Q: What does r2SCAN+rVV10 give for Rb4Te2S5 [Cm]?
A: The conduction-band effective mass along b is 0.44 m_e, the effective mass of electrons normal to the (100) plane is 0.81 m_e and the m_e*[001] is 4.8 m_e.

Q: What does r²SCAN give for MgPt7In2P2 [I4/mmm]?
A: The real part of the dielectric constant at a wavelength of 633 nm is -5.8 and the ε″(633 nm) is 27.

Task: estimate the r²SCAN result for RuIr₂Zn [P4/mmm].
Answer: average Bader charge of Ru 0.35 e, average Bader charge of Ir -0.43 e and average Bader charge of Zn 0.52 e

Task: estimate the r2SCAN+rVV10 result for NH₄(C₂HO₄)(C₂H₂O₄)·2H₂O [P1̄].
Answer: d_NN(H–O) 0.97 Å, d_NN(H–N) 1.02 Å and d_NN(C–O) 1.23 Å

Task: estimate the r²SCAN result for Ta₂Ni₉Zn [P4/mmm].
Answer: DOS at the Fermi level 0.10 per eV per atom

Q: What does r2SCAN+rVV10 give for K3NpSn2Te6 [C2/m]?
A: The net spin moment is 0.00 μB per atom.

Task: estimate the r²SCAN result for Hf₂Ni₂Pt [P4/mbm].
Answer: modulus of elasticity in shear 69.6 GPa, Young's modulus 186 GPa, Poisson ratio 0.34, ρ_calc 14.5 g/cm3, bulk modulus 189 GPa and Ranganathan–Ostoja-Starzewski anisotropy index 0.26

Q: What does HSE give for RbCeAgSe₃ [Cmcm]?
A: The calculated direct gap E_g^dir is 1.78 eV, the calculated electronic band gap E_g with SOC included is 1.43 eV and the calculated smallest direct gap including spin–orbit coupling (SOC) is 1.59 eV.

Q: What does r2SCAN+U give for CoPtCrO₆ [C2/c]?
A: The avg. Bader vol. (Co) is 8.1 Å^3, the avg. Bader vol. (Pt) is 11.6 Å^3, the avg. Bader vol. (Cr) is 6.7 Å^3 and the avg. Bader vol. (O) is 10.8 Å^3.

Task: estimate the r2SCAN shifted to the HSE06 gap with spin–orbit coupling result for Ag₃BiSe₃ [R3̄].
Answer: calculated absorption edge offset above E_g 0.10 eV, absorption threshold for vertical transitions at α = 10 μm⁻¹ 1.35 eV, α_dir(589 nm) 53 per μm and photovoltaic efficiency limit of a 0.5 μm film from direct optical transitions 29.5 %

Q: What does r²SCAN give for In₆Ga₂Sn [C2/m] (remark: elastically unstable)?
A: The 44 component of the elastic stiffness tensor in Voigt notation is 1.8 GPa, the 55 component of the elastic stiffness tensor in Voigt notation is 6.9 GPa, the 66 component of the elastic stiffness tensor in Voigt notation is -0.5 GPa, the 15 component of the elastic stiffness tensor in Voigt notation is -0.5 GPa, the 25 component of the elastic stiffness tensor in Voigt notation is 5.8 GPa and the 35 component of the elastic stiffness tensor in Voigt notation is 1.7 GPa.

Task: estimate the r2SCAN+rVV10 result for DyTeI [Pmmn].
Answer: m_dh* 1.1 m_e, effective valence band density of states (300 K) 3e+19 cm⁻³ and splitting of the top two valence bands 0.13 eV

Task: estimate the r2SCAN+U result for Mn2MoO6 [P42/mnm].
Answer: modulus of elasticity in shear 73.8 GPa, Young's modulus 196 GPa, Poisson ratio 0.33, ρ_calc 5.39 g/cm3, bulk modulus 175 GPa and Ranganathan–Ostoja-Starzewski anisotropy index 0.91

Task: estimate the HSE result for Ru₂InP [Pmmn].
Answer: calculated E_gap 0.00 eV

Q: What does r2SCAN with spin–orbit coupling give for RhAsS [P2₁3]?
A: The valence-band spin splitting Δ_v is 57 meV and the spin-splitting energy ΔE (CB) is 22 meV.

Task: estimate the r²SCAN result for La3MnIn3Ge2 [P-62m].
Answer: calculated E_gap 0.00 eV

Q: What does r2SCAN shifted to the HSE06 gap with spin–orbit coupling give for Li₂PdI₆ [P3̄1m]?
A: The calculated absorption edge offset above E_g is 0.02 eV, the absorption threshold for vertical transitions at α = 10 μm⁻¹ is 1.19 eV, the α_dir(589 nm) is 33 per μm and the photovoltaic efficiency limit of a 0.5 μm film from direct optical transitions is 28.0 %.

Task: estimate the r2SCAN+U result for GaMoO₃ [C2/c].
Answer: m* of holes at 7° from the normal to (100) 7.0 m_e, effective hole mass parallel to b 7.5 m_e and hole band mass in a direction inclined at 7° to [001] 14 m_e

Q: What does r²SCAN give for Sr₃TaO₆ [P2₁/c]?
A: The bulk elastic modulus is 106 GPa.

Task: estimate the r2SCAN+rVV10 result for Sr₂Ca₃Bi₄ [P2₁/c].
Answer: energy above the convex hull 0.0 meV atom⁻¹, atomization energy per atom 3.38 eV per atom, ρ_calc 6.22 g/cm3 and heat of formation with spin-orbit effects included -1.057 eV per atom

Q: What does HSE give for DyCu₃S₃ [R3̄] (remark: 4f levels left out)?
A: The calculated direct gap E_g^dir is 2.50 eV.
Experimentally, DyCu3S3 (trigonal, P-3) has a band gap of 1.6 eV (conductivity).

Q: What does r²SCAN give for Co₅Ni [Cmmm]?
A: The average Bader charge of Co is 0.04 e and the average Bader charge of Ni is -0.22 e.

Q: What does r²SCAN give for Sr3Pd4Sn4 [Immm]?
A: The avg. Bader vol. (Sr) is 20.4 Å^3, the avg. Bader vol. (Pd) is 26.9 Å^3 and the avg. Bader vol. (Sn) is 29.1 Å^3.

Q: What does r²SCAN give for ZrNbNiP [P2₁/m]?
A: The ε_2 at 0.5 eV excluding the intraband (Drude) term is 50, the ε_2 at 0.75 eV excluding the intraband (Drude) term is 37, the ε_2 at 1 eV excluding the intraband (Drude) term is 31, the ε_2 at 1.25 eV excluding the intraband (Drude) term is 27, the ε_2 at 1.5 eV excluding the intraband (Drude) term is 22 and the ε_2 at 2 eV excluding the intraband (Drude) term is 19.